Crystal	Case	Theory	Remark	O 1s XPS binding energy shift vs. the mean over O atoms in the defect-free film [eV]
amorphous InGaZnO4	O atom (neighbours Zn at 1.99 Å (which has 4 O), In at 2.15 Å (4 O), In at 2.18 Å (5 O), In at 2.34 Å (6 O); 1.94 Å from the defect) at an O vacancy (charge +2; the missing O was bonded to 2 In and 2 Zn; nearest metals Zn at 2.0 Å, In at 2.2 Å, In at 2.5 Å, Zn at 2.6 Å and Ga at 3.1 Å)	r²SCAN ΔSCF	not checked against measurements; a learned potential made the glass; includes a lasting rearrangement of the glass; without the cell's charged background, about 0.2 eV higher per unit of positive charge	0.32